Simulation summary

| Formula | Space group | Case | Functional | Number of unpaired electrons (q = +1) | Number of unpaired electrons (q = 0) | Number of unpaired electrons (q = -1) |
|---|---|---|---|---|---|---|
| monoclinic K2ZrGe2O7 | C2/c | point defect Al(Zr) | r2SCAN with HSE06 band edges | 0.00 | 1 | 0.00 |